{"formula": "CaCdPH", "sg": "P63mc", "xc": "SevenNet-0 (machine-learned potential)", "bulk modulus B0 [GPa]": 51}
{"formula": "ScBi2AsSe4Te2", "sg": "Cm", "xc": "PET-OMAD-S+D3(BJ) (machine-learned potential)", "bulk modulus B0 [GPa]": 50}
{"formula": "Ta5Mo", "sg": "P4/mmm", "xc": "EAM (force field)", "bulk modulus B0 [GPa]": 200}
{"formula": "Ge3Si2C", "sg": "P3m1", "xc": "PBEsol", "bulk modulus B0 [GPa]": 92}
{"formula": "tetragonal Ti2VSn intermetallic", "sg": "#123", "xc": "HSE06", "bulk modulus B0 [GPa]": 139}
{"formula": "tetragonal silver tetraiodozincate", "sg": "#82", "xc": "HISS+SOC", "bulk modulus B0 [GPa]": 13}
{"formula": "tetragonal AgBr2Cl4Fr2Y", "sg": "#139", "xc": "PBEsol", "bulk modulus B0 [GPa]": 28}
{"formula": "tetragonal zinc thallium tin arsenide (ZnTl2SnAs4)", "sg": "#121", "xc": "PET-OMat-S (machine-learned potential)", "bulk modulus B0 [GPa]": 43}
{"formula": "rhombohedral ordered Hf0.5Zr0.5RhAs", "sg": "#160", "xc": "PBEsol", "bulk modulus B0 [GPa]": 165}
{"formula": "rhombohedral Lu2RuNi3 intermetallic", "sg": "#166", "xc": "PET-OMat-S (machine-learned potential)", "bulk modulus B0 [GPa]": 140}
{"formula": "monoclinic ordered Mg0.5Zn0.5Se0.75Te0.25", "sg": "#8", "xc": "PBEsol", "bulk modulus B0 [GPa]": 50}
{"formula": "tetragonal Ag5AuCu2 intermetallic", "sg": "#139", "xc": "PBEsol", "bulk modulus B0 [GPa]": 135}
{"formula": "tetragonal GeIn2S", "sg": "#122", "xc": "PBEsol", "bulk modulus B0 [GPa]": 50}
{"formula": "IrCd2", "sg": "Fm-3m", "xc": "PET-OMAD-S (machine-learned potential)", "bulk modulus B0 [GPa]": 113}
{"formula": "orthorhombic HfO8Si2Sn", "sg": "#35", "xc": "HSE06", "bulk modulus B0 [GPa]": 247}
{"formula": "orthorhombic tungsten vanadium nitride (WV3N4)", "sg": "#35", "xc": "PBEsol", "bulk modulus B0 [GPa]": 374}
{"formula": "cubic ordered Mg0.25Hg0.75S", "sg": "#215", "xc": "LDA", "bulk modulus B0 [GPa]": 65}
{"formula": "trigonal As2CaO6", "sg": "#162", "xc": "r²SCAN", "bulk modulus B0 [GPa]": 136}
{"formula": "tetragonal ordered Zr0.5Ti0.5PdCuIn", "sg": "#115", "xc": "PBEsol", "bulk modulus B0 [GPa]": 147}
{"formula": "AgGeSiAsP2", "sg": "P1", "xc": "SevenNet-0 (machine-learned potential)", "remark": "doubtful: it relaxed to a cell whose proportions differ from the given one's by over 8%", "bulk modulus B0 [GPa]": 56}
{"formula": "orthorhombic TiTaMo6 intermetallic", "sg": "#38", "xc": "HSE06", "bulk modulus B0 [GPa]": 255}
{"formula": "WC-type ZrSe", "sg": "P-6m2", "xc": "PET-OMAD-S (machine-learned potential)", "bulk modulus B0 [GPa]": 120}
{"formula": "tetragonal ordered AlP0.6As0.4", "sg": "#119", "xc": "r²SCAN", "bulk modulus B0 [GPa]": 85}
{"formula": "AlGa2BSb3As", "sg": "Pm", "xc": "PBEsol", "bulk modulus B0 [GPa]": 63}